{"compound": "B1 lithium chloride (110) surface", "system": "thickness t = 12.6 Å", "method": "WC", "remark": "doubtful: it includes the strain energy of another functional's geometry", "surface energy per unit area [J/m2]": 0.36}
{"compound": "In6PAs3Sb2", "space_group": "No. 25", "system": "neutral V(Sb) (site 2 of 2), 24-site supercell", "method": "LDA", "average outward breathing displacement of the defect's nearest neighbours [Å]": -0.321, "largest atomic shift in the host crystal [Å]": 0.968}
{"compound": "rock-salt PbSe", "space_group": "Fm-3m", "system": "(001) surface, 12.2 Å film", "method": "PBE", "theoretical smallest valence-to-conduction band gap at the same k-point [eV]": 0.951, "observed": "bulk PbSe (rocksalt, Fm-3m): smallest direct gap 0.29 eV (300 K)"}
{"compound": "In2Ga5P7", "space_group": "Imm2", "system": "Pb substituting for In, 1 in 4", "method": "PBEsol", "cell length a [Å]": 3.931, "unit-cell parameter b [Å]": 28.00, "c lattice constant [Å]": 5.552, "average distance from the dopant site to its 4 nearest neighbors [Å]": 2.670, "ΔV_atom/V_atom [%]": 1.442}
{"compound": "ordered Sn0.5Ge0.5", "space_group": "No. 166", "method": "PBEsol", "mean density of states in a window of roughly ±0.4 eV centred on E_F [states/eV per atom]": 0.076}
{"compound": "thortveitite-type magnesium pyroarsenate", "system": "Si(As), 1 out of 6", "method": "r²SCAN+D3(BJ)", "remark": "doubtful: it includes the strain energy of another functional's geometry", "substitution energy E_sub [eV]": -2.76}
{"compound": "ZrHfSi2O8", "space_group": "No. 119", "system": "neutral V(Si) (site 1 of 2), 36-site supercell", "method": "PBEsol", "cell spin magnetic moment [μB]": 4, "maximum atom-resolved spin moment [μB]": 0.787}
{"compound": "CrTiP", "space_group": "No. 189", "system": "Mn(Cr), 1 out of 9", "method": "r2SCAN", "mean density of states in a window of roughly ±0.4 eV centred on E_F [states/eV per atom]": 0.501}
{"compound": "ordered AlP0.5As0.5", "space_group": "No. 31", "method": "rSCAN", "remark": "doubtful", "hole eff. mass (directional harmonic avg.) [m0]": 0.454}
{"compound": "PbSi5C6", "space_group": "P3m1", "system": "neutral C vacancy (site 4 of 6), 36-atom cell", "method": "PBE", "average outward breathing displacement of the defect's nearest neighbours [Å]": -0.001, "largest atomic shift in the host crystal [Å]": 0.179}
{"compound": "LiMgN", "space_group": "Pnma", "system": "(001) surface, 10.0 Å film", "method": "PBEsol", "conduction band minimum below the vacuum level [eV]": 2.48}
{"compound": "Ga2Al4In2As5N3", "space_group": "No. 6", "method": "r²SCAN+D4", "remark": "doubtful: it includes the strain energy of another functional's geometry", "formation energy per atom [eV per atom]": -0.43}
{"compound": "BaGa4Se7", "space_group": "Pc", "system": "Sb substituting for Se (site 7 of 7), 1 in 14", "method": "PBE+D4", "theoretical widest gap in the density of states around E_F [eV]": 0.731, "theoretical HOMO-LUMO gap [eV]": 0.000, "observed": "undoped BaGa4Se7 (Pc): band gap 2.64 eV"}
{"compound": "Al9Ga3O16N2", "space_group": "No. 1", "system": "pair in the close arrangement", "method": "LDA", "theoretical widest gap in the density of states around E_F [eV]": 2.806, "theoretical HOMO-LUMO gap [eV]": 0.044}
{"compound": "Zr2IrPdNi4Si8", "space_group": "Pm", "method": "SCAN", "remark": "doubtful: it includes the strain energy of another functional's geometry", "energy relative to the composition-weighted average of ZrPdNi2Si4 and ZrIrNi2Si4 in their Pm forms [meV per atom]": -13.53}
{"compound": "Al2RhRu (110) surface", "space_group": "No. 123", "system": "thickness t = 10.5 Å", "method": "PW91", "mean density of states in a window of roughly ±0.2 eV centred on E_F [states/eV per atom]": 0.581}